First-principles data

Task: estimate the r²SCAN result for an O atom (bonded to 3 In; 2.90 Å from the defect) at an O vacancy with one H 2.3 Å away (charge -1; as H on metal; the missing O was bonded to 2 In and 1 Ga; the metals nearest to the vacant site are Ga at 1.4 Å, In at 1.8 Å, In at 2.2 Å, Ga at 3.3 Å and Zn at 3.5 Å) in a-InGaZnO₄ obtained at a quenching rate of 3 K ps⁻¹ (remark: such values missed their lab check; a learned potential made the glass; metals trap two of the electrons, and in HSE06 such forms are almost never as stable as charge +1).
Answer: quadrupole coupling C_Q of ¹⁷O 4.82 MHz and field-gradient asymmetry η 0.51

Task: estimate the LAK on r2SCAN geometries result for an O atom (bonded to 3 Ga and 1 Zn; 3.67 Å from the defect) at interstitial H (charge +1; as a hydroxyl; nearest metals Ga at 2.5 Å, Ga at 2.5 Å, Ga at 3.3 Å, Zn at 3.4 Å and Ga at 3.5 Å) in In-Ga-Zn oxide (amorphous, 1:3:2 metal atomic ratio) (remark: such values missed their lab check; a learned potential made the glass).
Answer: quadrupole coupling C_Q of ¹⁷O 3.55 MHz

Q: What does r²SCAN give for an O atom (of a hydroxyl; neighbours Zn at 1.99 Å (which has 4 O), Zn at 2.01 Å (4 O), Zn at 2.04 Å (4 O); H at 1.028 Å; 1.03 Å from the defect) at interstitial H (charge -1; as a hydroxyl; nearest metals Zn at 2.2 Å, Zn at 2.3 Å, Zn at 2.4 Å, Zn at 2.5 Å and Zn at 2.8 Å) in a-Ga-Zn-O (cation ratio Ga:Zn = 1:1) (remark: such values missed their lab check; a learned potential made the glass; metals trap two of the electrons; includes a lasting rearrangement of the glass)?
A: The quadrupole coupling C_Q of ¹⁷O is -2.77 MHz and the field-gradient asymmetry η is 0.87.

Task: estimate the HSE06 on r2SCAN geometries result for an O atom (bonded to 2 In and 2 Zn; 3.08 Å from the defect) at an O vacancy (charge 0; the missing O was bonded to 4 Zn; nearest metals Zn at 1.6 Å, Zn at 1.7 Å, Zn at 1.8 Å, Zn at 2.4 Å and Zn at 3.4 Å) in a-In-Zn-O (cation ratio In:Zn = 1:2) (remark: such values missed their lab check; a learned potential made the glass).
Answer: quadrupole coupling C_Q of ¹⁷O -2.27 MHz